Simulation summary

r2SCAN ΔSCF on r2SCAN+rVV10 geometries gives a surface O atom (bonded to 2 Hf, and to S of the adsorbate; 0.9 Å below the adsorbate-free surface's top heavy atom) beside adsorbed atomic S on hydroxylated monoclinic HfO2 (-111) facet with 2.3 terminal OH and 2.3 μ-OH groups per nm² (at a coverage of 0.76/nm²) (remark: its lab check passed, but had no case like this; a bond of the surface opens) an O 1s BE (vs. E_vac of the adsorbate-free surface, one-point calibration to experiment) of 536.74 eV, a ΔBE(O 1s) vs. the substrate peak of 1.54 eV, an O 1s BE shift from the substrate line (initial-state part only) of 1.38 eV and an O 1s XPS shift due to final-state effects, measured from the substrate's own peak of 0.16 eV.
PBEsol ΔSCF on r2SCAN+rVV10 geometries gives a surface O atom (bonded to 3 Al, and to Al of the adsorbate; 2.6 Å below the adsorbate-free surface's top heavy atom; one of 2 alike) beside the adsorbed product of the step O-H* + AlMe2(OiPr) → O-AlMe(OiPr)* + CH4 on chlorinated α-Al2O3(0001) slab with a terminal Cl density of 5.1 nm⁻² and a bridging OH density of 5.1 nm⁻² (at a coverage of 0.73/nm²) (remark: its lab check passed, but had no case like this; the product may have lower forms) an O 1s BE (vs. E_vac of the adsorbate-free surface, one-point calibration to experiment) of 538.65 eV and a ΔBE(O 1s) vs. the substrate peak of 0.60 eV.